{"compound": "ZrCuGe", "space_group": "I4/mmm, No. 139", "system": "In_Ge, 1 in 10", "method": "r2SCAN+SOC", "remark": "doubtful: it includes the strain energy of another functional's geometry", "substitution energy [eV]": 1.6}
{"compound": "K2CuVS4", "space_group": "Fddd, No. 70", "system": "Cl_S, 1 in 16", "method": "r2SCAN+rVV10", "substitution energy [eV]": -0.2}
{"compound": "ordered MgGe0.5Si0.5N2", "space_group": "Pmn2_1, No. 31", "system": "In_Si, 1 in 4", "method": "GGA-PBEsol", "substitution energy [eV]": 5.2}
{"compound": "β-ZrSi", "space_group": "Cmcm, No. 63", "system": "Sn_Si, 1 in 12", "method": "GGA-PBEsol", "substitution energy [eV]": 1.6}
{"compound": "ordered InP0.75Sb0.25", "space_group": "Pmm2, No. 25", "system": "Pb_In (next to 2 P and 2 Sb), 1 in 16", "method": "optB88-vdW", "remark": "doubtful: it includes the strain energy of another functional's geometry", "substitution energy [eV]": 1.1}
{"compound": "wurtzite GaP", "space_group": "P6_3mc, No. 186", "system": "Zn_Ga, 1 in 18", "method": "GGA-PBEsol", "substitution energy [eV]": 0.9}
{"compound": "Pt2S2SeTe", "space_group": "P3m1", "system": "Sb substituting for Te (site 2 of 2), 1 in 6", "method": "MS1", "remark": "doubtful: it includes the strain energy of another functional's geometry", "substitution energy [eV]": 0.2}
{"compound": "TiPtTe4", "space_group": "P-3m1", "system": "As substituting for Te (next to 3 Ti), 1 in 16", "method": "rVV10", "substitution energy [eV]": 0.5}